Computed values

crystal & symmetry & case & method & remark & formation energy [eV] \\
\hline
rock-salt ZrN & Fm-3m & neutral Zr vacancy, 32-atom cell, N-rich & LDA & doubtful: it includes the strain energy of another functional's geometry & -0.26 \\